DFT results

Sr$_{2}$Cs$_{3}$Br$_{2}$Cl$_{5}$ (space group I4/mmm) by HSE06 -> calculated smallest direct band-gap energy E$_{g}$,dir 5.87 eV, calculated electronic band gap E$_{g}$ with SOC included 5.71 eV, calculated spin-orbit-corrected direct band-gap energy 5.71 eV
AlInF$_{4}$ (space group C2/c) by HSE06 -> calculated smallest direct band-gap energy E$_{g}$,dir 3.69 eV, calculated electronic band gap E$_{g}$ with SOC included 3.17 eV
Ag$_{2}$RbPSe$_{3}$S (space group Cm) by HSE06 -> calculated smallest direct band-gap energy E$_{g}$,dir 2.14 eV, calculated electronic band gap E$_{g}$ with SOC included 1.62 eV
RuNa$_{2}$KCl$_{6}$ (space group R3) by r²SCAN+rVV10 -> calculated smallest direct band-gap energy E$_{g}$,dir 0.67 eV
C$_{22}$H$_{20}$CoN$_{6}$O$_{10}$ (space group P$\bar{1}$) by r²SCAN+rVV10 -> calculated smallest direct band-gap energy E$_{g}$,dir 1.23 eV
NiK$_{3}$O$_{2}$ (space group P4$_{2}$/mnm) by r2SCAN -> calculated smallest direct band-gap energy E$_{g}$,dir 0.88 eV
C$_{14}$H$_{13}$N$_{2}$O$_{6}$V (space group P$\bar{1}$) by HSE06 -> calculated smallest direct band-gap energy E$_{g}$,dir 2.14 eV, calculated electronic band gap E$_{g}$ with SOC included 2.13 eV
CdCuF$_{6}$ (space group R$\bar{3}$) by HSE06 -> calculated smallest direct band-gap energy E$_{g}$,dir 1.35 eV
HfSrK$_{2}$Te$_{4}$ (space group P2/m) by HSE06 -> calculated smallest direct band-gap energy E$_{g}$,dir 1.01 eV, calculated electronic band gap E$_{g}$ with SOC included 0.81 eV, calculated spin-orbit-corrected direct band-gap energy 0.81 eV
CuNaSe$_{2}$ (space group Pnnm) by HSE06 -> calculated smallest direct band-gap energy E$_{g}$,dir 1.48 eV, calculated electronic band gap E$_{g}$ with SOC included 0.83 eV
VSbS$_{3}$ (space group Pnma) by HSE06 -> calculated smallest direct band-gap energy E$_{g}$,dir 1.28 eV, calculated electronic band gap E$_{g}$ with SOC included 1.28 eV
Ba2Lu2O5 (space group P4/mmm) by GW (G0W0 from r²SCAN) -> calculated smallest direct band-gap energy E$_{g}$,dir 3.80 eV, spectral weight of the quasiparticle peak at the VBM 0.76, quasiparticle renormalization factor Z at the CBM 0.83, calculated electronic band gap E$_{g}$ with SOC included 3.75 eV, calculated spin-orbit-corrected direct band-gap energy 3.80 eV